Compound & System & Method & Remark & Result \\
\hline
reaction AlH(Cp)* → AlH* + (Cp)* on Al-terminated D023-ZrAl3(110) & - & optB88-vdW//rev-vdW-DF2 & the same calculation in rev-vdW-DF2 missed its lab check & activation energy (E_a) relative to the adsorbed reactant state 0.46 eV \\
CH2CH(CH2)NC(CH3)NC(CH2)CH2(ads) → CH3CNCH(CH2)CH2(ads) + CH2C(CH2)N(ads) on NiAl(100) with Al termination & - & rev-vdW-DF2 & this method missed its lab check & activation energy (E_a) relative to the adsorbed reactant state 0.94 eV \\
CH3CH2CH2C* → CH3CH2CHC* + H* on Si-terminated HfSi(210) (b < c < a) & - & rev-vdW-DF2 & this method missed its lab check & activation energy (E_a) relative to the adsorbed reactant state 0.54 eV \\
reaction Ir(hfac)(CO)2* → Ir(CO)2* + hfac* on Ir(111) precovered with 7.4 Si per nm² & 1.61 nm² cell, hfac: hexafluoroacetylacetonate & optB88-vdW//rev-vdW-DF2 & the same calculation in rev-vdW-DF2 missed its lab check on clean surfaces' barriers; the surface itself rearranges; only an estimate, as no saddle converged & activation energy (E_a) relative to the adsorbed reactant state 1.60 eV \\
reaction cyclo[CH2CH2CH2CHCHCH]* → chd* + H* on Al/Ru-terminated RuAl(110) & chd: 1,3-cyclohexadiene & rev-vdW-DF2 & this method missed its lab check & activation energy (E_a) relative to the adsorbed reactant state 0.19 eV \\
elementary step Si2Cl6* → SiCl2SiCl3* + Cl* on the Ni/Si-terminated NiSi(111) surface precovered by 0.6 iPr-dad nm⁻² & 1.54 nm² cell, iPr-dad: 1,4-diisopropyl-1,4-diazabutadiene & optB88-vdW//rev-vdW-DF2 & the same calculation in rev-vdW-DF2 missed its lab check on clean surfaces' barriers & activation energy (E_a) relative to the adsorbed reactant state 0.58 eV; E_TS relative to the gas-phase reactant -0.30 eV \\
reaction Ru(CH2CHCHCH2)(PhEt)* → Ru(CH2CHCCH2)(PhEt)* + H* on Ru(10-15) precovered with 5.9 NH per nm² & 1.69 nm² cell, PhEt: ethylbenzene & r2SCAN+rVV10//rev-vdW-DF2 & the same calculation in rev-vdW-DF2 missed its lab check on clean surfaces' barriers; the layer rearranges into a higher form than its reference, and a lower one may exist; the search may have missed a lower arrangement of the layer & activation energy (E_a) relative to the adsorbed reactant state 1.74 eV; E_TS relative to the gas-phase reactant -1.48 eV \\
adsorbed Al(CH3)3I → adsorbed Al(CH3)3 + adsorbed I on η2-CuAl(001) with Al/Cu termination, lattice axes labelled so that b < c < a & - & rev-vdW-DF2 & this method missed its lab check; only an estimate, as no saddle converged & activation energy (E_a) relative to the adsorbed reactant state 0.40 eV \\
dissociation of adsorbed C2H6 into 2 adsorbed CH3 on the Al-terminated Ni2Al3(10-11) surface & - & r2SCAN+rVV10//rev-vdW-DF2 & the same calculation in rev-vdW-DF2 missed its lab check & activation energy (E_a) relative to the adsorbed reactant state 2.18 eV; E_TS relative to the gas-phase reactant 1.96 eV \\
the reaction (CH3)3CNH2* → (CH3)3CNH* + H* on Mo(110) precovered with 10.7 O per nm² & 1.12 nm² cell & rev-vdW-DF2 & this method missed its lab check on clean surfaces' barriers; the layer has a lower arrangement that the search missed; the barrier may be too high, as the path starts above the reactants' lowest state; the layer rearranges into a higher form than its reference, and a lower one may exist & activation energy (E_a) relative to the adsorbed reactant state 1.36 eV; transition-state destabilization relative to the clean surface, both energies referenced to the gas (positive = less stable) 0.58 eV \\
decomposition of surface-bound SiHCl3 to surface-bound SiHCl2 and Cl on Si-terminated PtSi(011) (b < a < c) bearing an Si precoverage of 15.8 per nm² & lateral cell area: 1.58 nm² & RPBE//rev-vdW-DF2 & the search may have missed a lower arrangement of the layer; the saddle is mainly another motion than the bond's breaking; the reactant is unbound in this method, so this means little & activation energy (E_a) relative to the adsorbed reactant state 0.78 eV \\
C2* → 2 C* on the Rh(100) surface & - & optB88-vdW//rev-vdW-DF2 & the same calculation in rev-vdW-DF2 missed its lab check & activation energy (E_a) relative to the adsorbed reactant state 0.91 eV \\
reaction H2* → 2 H* on Si-terminated tetragonal WSi2(112) precovered with 4.8 CH per nm² & lateral cell area: 1.24 nm² & rev-vdW-DF2 & this method missed its lab check on clean surfaces' barriers; the surface itself rearranges & activation energy (E_a) relative to the adsorbed reactant state 0.64 eV; reverse E_a relative to isolated adsorbed products 1.97 eV; E_TS relative to the gas-phase reactant 0.55 eV \\
the reaction CFCCHC(CF2)O* → CF2CCHCCF* + O* on Al/Cu-terminated θ-CuAl2(101) & - & optB88-vdW//rev-vdW-DF2 & the same calculation in rev-vdW-DF2 missed its lab check; the surface itself rearranges & activation energy (E_a) relative to the adsorbed reactant state 0.58 eV \\
dissociation of adsorbed SiF2 into adsorbed SiF and F on Si/Ti-terminated C54 TiSi2(131) (a < b < c setting) & - & rev-vdW-DF2 & this method missed its lab check & activation energy (E_a) relative to the adsorbed reactant state 0.05 eV; E_TS relative to the gas-phase reactant -2.45 eV \\
reaction Co(Me-amd)2* → Co(CH3NC(CH2)NCH3)(Me-amd)* + H* on Si-terminated CoSi2(111) precovered with 2.7 N(CH3)2 per nm² & 1.49 nm² cell, Me-amd: N,N'-dimethylacetamidinate & optB88-vdW//rev-vdW-DF2 & the same calculation in rev-vdW-DF2 missed its lab check on clean surfaces' barriers; an adsorbed state may be short-lived & activation energy (E_a) relative to the adsorbed reactant state 0.84 eV \\